First-principles data

one Ag atom on free-standing monolayer h-BN with a six-atom hole (one ring) whose 6 rim atoms each carry one H, where it lands; r²SCAN+rVV10; closest Ag–H distance: 2.41 Å